[r²SCAN+rVV10] hydroxylated β-Ga2O3(010) (5.8 nm⁻² terminal OH, 5.8 nm⁻² bridging OH), etch step *Ga + *OH + HBr(g) → *Ga-Br + H2O(g) (HBr turning OH into H2O), 1.37 nm² cell (remark: the saddle covers only a later part of the step): Ga-Br distance at the transition state (a bond that the reaction forms) = 3.20 Å, O-H distance at the transition state (a bond that the reaction forms) = 0.98 Å, Br-H distance at the transition state (a bond that the reaction breaks) = 2.70 Å, O-Ga distance at the transition state (a bond that the reaction breaks) = 2.05 Å